Calculated properties

V_O with 2 added H near the a-La2O3/a-SiO2 interface (in the amorphous SiO2, 1.6 Å away from interface 1) was studied in HISS (remark: one site in one model; the defect moves or rebonds away from this site; the passivant doesn't stay bonded at the defect; its depth differs with its charge; not checked against measurements), where its binding energy (positive if bound) relative to 2 free H atoms (charge +2 before and after) equals 4.79 eV. an N vacancy with added 2 H near the interface of Si3N4 on the polar faces of GaN (1.4 Å into the GaN from interface 1, the Ga face, (0001), of GaN against Si3N4) was studied in r2SCAN (remark: one site in one model; its depth differs with its charge; not checked against measurements), where its binding energy (positive if bound) relative to 2 free H atoms (charge +1 before and after) equals 4.44 eV, its binding energy (positive if bound) relative to 2 free H atoms (charge 0 before and after) equals 3.91 eV and its binding energy (positive if bound) relative to 2 free H atoms (Fermi level at the CBM of GaN) equals 4.44 eV. an O vacancy with added 2 H near the interface of amorphous HfO2 on amorphous SiO2 (model 2) (1.0 Å into the amorphous HfO2 from interface 1) was studied in r2SCAN (remark: one site in one model; a lower structure may be missing; not checked against measurements), where its binding energy (positive if bound) relative to 2 free H atoms (charge +2 before and after) equals 5.08 eV and its binding energy (positive if bound) relative to 2 free H atoms (Fermi level at mid-gap of amorphous HfO2) equals 5.08 eV. Within HSE06, V_O with 2 added H near the a-SiO2/a-InGaZnO4 interface (in the amorphous SiO2, 5.6 Å away from interface 1) (remark: one site in one model; includes a wider rearrangement of the stack; an unsure charge correction; the passivant doesn't stay bonded at the defect; not checked against measurements) is found to have a binding energy (positive if bound) relative to 2 free H atoms (Fermi level at the VBM of amorphous InGaZnO4) of 9.44 eV, a binding energy (positive if bound) relative to 2 free H atoms (Fermi level at mid-gap of amorphous InGaZnO4) of 6.82 eV and a binding energy (positive if bound) relative to 2 free H atoms (Fermi level at the CBM of amorphous InGaZnO4) of 4.20 eV.